formula, symmetry, system, method, result
TlSbF4, C2, on the lattice of TlAsF4, GGA-PBEsol, lowest optical phonon at the zone centre (negative if imaginary) 47.59 cm⁻¹; mean electronic relative permittivity 3.053; long-wavelength refractive index (mean over directions) 1.747
Ag₂ZnSiTe₄, I-4, -, GGA-PBEsol, lowest optical phonon at the zone centre (negative if imaginary) 28.68 cm⁻¹
LaIrAs, I41md, -, PET-MAD-S 1.6 (machine-learned potential), lowest optical phonon at the zone centre (negative if imaginary) 41.98 cm⁻¹
Hf₃Te₂, I4/mmm, -, vdW-DF-C09, lowest optical phonon at the zone centre (negative if imaginary) 65.55 cm⁻¹